Simulation summary

| Crystal | Symmetry | Method | Result |
|---|---|---|---|
| Cr2UO6 | P-31m, No. 162 | r2SCAN+U | electron occupation of the 2p subshell per oxygen atom 4.7; oxygen 2p band centre (filled states only, valence band top at zero) -3.22 eV |
| Ba2Ga3Sn | Fmmm, No. 69 | DFT-r2SCAN | electron occupation of the 5s subshell per tin atom 1.4; DOS-weighted average of E − EF over occupied Sn 5s states -7.42 eV; electron occupation of the 5p subshell per tin atom 3.3; DOS-weighted average of E − EF over occupied Sn 5p states -2.10 eV |
| CaPd8 | I4/mmm, No. 139 | DFT-r2SCAN | electron occupation of the 4d subshell per palladium atom 9.4; DOS-weighted average of E − EF over occupied Pd 4d states -2.33 eV |
| MgPt4Ge2 | P4_2/mnm, No. 136 | DFT-r2SCAN | electron occupation of the 5d subshell per platinum atom 9.1; DOS-weighted average of E − EF over occupied Pt 5d states -3.66 eV; electron occupation of the 4s subshell per germanium atom 1.5; DOS-weighted average of E − EF over occupied Ge 4s states -10.02 eV; electron occupation of the 4p subshell per germanium atom 3.0; DOS-weighted average of E − EF over occupied Ge 4p states -4.92 eV |
| MgAu5Ge | P4/mmm, No. 123 | DFT-r2SCAN | electron occupation of the 5d subshell per gold atom 9.7; DOS-weighted average of E − EF over occupied Au 5d states -4.65 eV; electron occupation of the 4s subshell per germanium atom 1.7; DOS-weighted average of E − EF over occupied Ge 4s states -8.92 eV; electron occupation of the 4p subshell per germanium atom 3.1; DOS-weighted average of E − EF over occupied Ge 4p states -4.19 eV |
| MnPtAsO6 | C2/c, No. 15 | r2SCAN+U | electron occupation of the 4p subshell per arsenic atom 1.1; DOS-weighted average of E − EF over occupied As 4p states -6.68 eV; electron occupation of the 2p subshell per oxygen atom 4.9; DOS-weighted average of E − EF over occupied O 2p states -4.04 eV |
| ScZr2 | C2/c, No. 15 | DFT-r2SCAN | electron occupation of the 3d subshell per scandium atom 1.8; DOS-weighted average of E − EF over occupied Sc 3d states -1.10 eV; electron occupation of the 4d subshell per zirconium atom 3.2; DOS-weighted average of E − EF over occupied Zr 4d states -1.23 eV |
| La3Pt2Cu2Si4 | Immm, No. 71 | DFT-r2SCAN | electron occupation of the 3d subshell per copper atom 9.7; DOS-weighted average of E − EF over occupied Cu 3d states -3.43 eV; electron occupation of the 3p subshell per silicon atom 3.0; DOS-weighted average of E − EF over occupied Si 3p states -3.07 eV |